DFT results

[r²SCAN] KCoCl4 (C2/c): magnetic moment = 0.00 μB/atom
[r²SCANh] Na4SiSe4 (P-43n): magnetic moment = 0.00 μB/atom
[r²SCAN+rVV10] RbFe2Cl2F5 (Cmcm): magnetic moment = 0.00 μB/atom
[r²SCAN+rVV10] Li3VO4 (Pmn21): magnetic moment = 0.00 μB/atom